Task: estimate the PBEsol+DMFT result for TaMnPt₆ [P4/mmm].
Answer: maximum dynamically screened moment of a d shell in the paramagnetic state 4.135 Bohr magnetons and largest instantaneous d-shell moment m_inst 4.210 Bohr magnetons

Task: estimate the hybrid DFT (HSE06) result for CsKZnSn [Ama2] (remark: doubtful: it includes the strain energy of another functional's geometry).
Answer: heat of formation -0.2 eV/atom

Task: estimate the r2SCAN+rVV10 result for Mo6Ni7 [R-3m].
Answer: mean atomic volume 13 Å³/atom

Task: estimate the DFT (PBEsol) result for the (010) surface of Pt₂B [Pnnm] (film 5.6 angstroms in thickness).
Answer: work function 5.2 eV

Task: estimate the hybrid DFT (HSE06) result for Sn substituting for V in BaV2P4O14 [P-1] (1 in 4) (remark: doubtful).
Answer: computed widest gap in the density of states around E_F 2.225 eV

Task: estimate the PET-OMat-S (machine-learned potential) result for the (10-11) surface of Li2ZrF6 [P-31m] (12.6 Å film).
Answer: surface formation energy 0.3 J/m^2

Q: What does MACE-MPA-0+D3(BJ) (machine-learned potential) give for the neutral hydrogen interstitial in Cs₃SO₄F [P4̄3m] (36-atom simulation cell, with respect to the elemental phases)?
A: The formation energy E_f is 2.2 eV.

Q: What does vdW-DF3-opt2 give for Cu substituting for Ti in tetragonal SrTiO3 [I4/mcm] (1 in 8)?
A: The substitutional energy is 9.7 eV.

Q: What does hybrid DFT (HSE06) give for the (110) surface of wolframite-type magnesium molybdate [P2/c] (film 7.2 angstroms in thickness)?
A: The surface formation energy is 0.6 J/m^2.

Task: estimate the r2SCAN+SOC result for the (010) surface of TaWMo₂ [Immm] (film 4.5 angstroms in thickness).
Answer: work function 4.6 eV

Task: estimate the MGGAC result for neutral gold on the aluminum site in V₄AuAlC₂ [P6̄m2] (32-atom supercell).
Answer: average DOS within approximately ±0.4 eV of the Fermi level 0.557 states/eV per atom

Q: What does vdW-DF-cx give for the (110) surface of WNi₃Zn₂ [P4/mmm] (film 5.6 angstroms in thickness)?
A: The average DOS within approximately ±0.2 eV of the Fermi level is 0.704 states/eV per atom.